Simulation summary

Task: estimate the PBEsol on r2SCAN+rVV10 geometries result for a free-standing (110) film of 8 cation layers cut from monoclinic (P21/c) Hf0.5Zr0.5O2 (Hf and Zr in alternate planes, with 3 HCl taken up on each face per 38 Å² cell) (remark: not checked against measurements; sensitive to the arrangement of H).
Answer: magnitude of the vacuum-level step across the film 0.13 eV